cubic zirconium carbide (ZrC) (Fm-3m, cubic), Co diffusion by exchange with a vacancy, Zr-site substitutional–vacancy pair, vacancy also on the Zr site | PBEsol on r2SCAN geometries (remark: not checked against measurements) | solute–vacancy binding energy (positive = attractive): 2.70 eV
Ni2Al3 (P-3m1), Ir migration by the vacancy mechanism, on Al's site, paired with a vacancy of Al | optB86b-vdW on r2SCAN geometries (remark: not checked against measurements; the host rearranges differently round the pair and the lone vacancy; in the lowest pair an atom of Ni has filled the Al vacancy and left its own site empty) | solute–vacancy binding energy (positive = attractive): 0.51 eV
IrAl (Pm-3m), Nb migration by the vacancy mechanism, on Ir's site, paired with a vacancy of Ir | r2SCAN meta-GGA (remark: not checked against measurements; the ideal crystal is unstable in this method) | solute–vacancy binding energy (positive = attractive): 0.08 eV